Computed values

formula & space group & method & remark & formation energy from the elements [eV/atom] \\
\hline
AuCo$_2$Mn & #25 & DFT-r2SCAN & doubtful: it includes the strain energy of another functional's geometry & -0.07 \\